[r2SCAN+rVV10] Si(001) 2×1 surface without co-adsorbates, reaction Br* + H* → HBr(g) (recombinative desorption) at neighbouring atoms of two dimers in one row (Ge-Br and Ge-H), surface cell area 2.36 nm² (remark: a state with two lone dangling bonds may have a lower, spin-polarized form): ΔZPE of reaction (to separated products) = -0.08 eV
[r2SCAN+rVV10] I-terminated Si(100)-(2×1), one I per dimer atom, etch step (*Si)2(*SiI)SiI + I(g) → (*Si)2SiI2 + *SiI• (I• breaking the Si-Si dimer bond), surface unit cell of 1.18 nm² (remark: a ligand bridges two atoms, which the equation doesn't show; includes the strain of a crowded layer; its electronic state is in doubt; without the halogen atom's spin-orbit coupling): ZPE correction to the reaction energy (separated reactants → product) = 0.02 eV